r²SCAN+U run on CrTiAsO6 (P-31c) (remark: without LO-TO splitting) finished: highest-frequency Γ mode without LO–TO splitting = 758 1/cm